Computed values

formula & space group & method & remark & result \\
\hline
Rb2TaMnF6 & Fm-3m & SCAN+rVV10 & - & D(E) averaged from about 0.2 eV below to about 0.2 eV above E_F 0.349 states/eV per atom; spin polarisation near the Fermi level -99.49 %; largest on-site spin moment 4.503 μ_B \\
Al2B2AsBi3 & C2 & r2SCAN & - & crystal density 6.791 g cm⁻³; mean nearest-neighbour distance 2.322 angstrom; lattice parameter a 12.51 angstrom; lattice parameter b 5.852 angstrom; lattice constant c 5.801 angstrom; ∠(a, c) of the conventional cell 116.4 degrees \\
Sn3S2Se4 & Cm & vdW-DF-C09 & doubtful: it includes the strain energy of another functional's geometry & enthalpy of formation -0.45 eV per atom \\
ZrNiAl-type LaPdSn & - & r2SCAN & - & mean atomic volume 24.0 Å3/atom \\